DFT results

* NiAl (CsCl structure) Σ3 (112)[1-10] STGB containing Ni substituted for Al, 1.24 solute atoms per nm²: RPBE (remark: not checked against measurements) ΔE_seg, most stable site, referenced to the like site in bulk NiAl (negative for binding) -0.40 eV